Computed values

* ZnBe₃Se₄ [P-43m], native Be interstitial (Beᵢ): r²SCAN with HSE06 band edges E(2−/−) - E_VBM 3.08 eV, E_CBM - E(2−/−) 0.48 eV
* Sr₂(CN₂)Cl₂ [C2/m], vacant Cl site (Va_Cl): DD-RSH-CAM (remark: further charges may be stable) E(0/+) - E_VBM 4.89 eV, E_CBM - E(0/+) 2.23 eV, E(−/0) - E_VBM 5.90 eV, E_CBM - E(−/0) 1.22 eV
* chalcopyrite MgSiAs₂, vacant As site (Va_As): DD-RSH-CAM E(2+/3+) - E_VBM 0.26 eV, E_CBM - E(2+/3+) 1.67 eV, E(+/2+) - E_VBM 0.32 eV, E_CBM - E(+/2+) 1.60 eV, E(0/+) - E_VBM 0.86 eV, E_CBM - E(0/+) 1.07 eV
* cubic Y₂O₃, K at the Y position (K_Y), 8a site at (0, 0, 0): r²SCAN with HSE06 band edges (remark: further charges may be stable) luminescence band width at room temperature for capture of an electron by the defect with charge -1 0.65 eV
* ZnCN₂(310) surface [I-42d], outermost layer Zn, subsurface N, half a plane of C₂N₄, C, Zn, N and Zn: DFT (r2SCAN) energy of occupied surface states above the valence band maximum 0.72 eV, empty surface state depth below EC 0.41 eV, scalar surface stress ½ Tr f (positive if tensile) -0.7 N/m
* ordered ZnSiSb₀.₅As₁.₅ [C2], vacant As site (Va_As), 4c site (0.25, 0.27, 0.74): r²SCAN with HSE06 band edges (remark: further charges may be stable) zero-phonon line for hole capture in charge state 0 0.76 eV, Franck–Condon shift for hole capture at charge 0 0.52 eV
* kotulskite (PdTe), (0001) surface, outermost layer half a plane of Te, subsurface Pd: DFT (r2SCAN) surface formation energy 0.58 J m⁻²
* forsterite (Mg2SiO4) [Pnma], (100) surface, ending in Mg over 2 O, from the bulk band edges: hybrid DFT (HSE06) electron affinity (EA) -0.03 eV